Calculated properties

Compound	Symmetry	Functional	Average of the 4 shortest interatomic distances from the Cu site [Å]
monoclinic CuGeO$_2$	Cm	rev-vdW-DF2	2.100
monoclinic Cu$_3$GeO$_4$	Cm	rev-vdW-DF2	2.018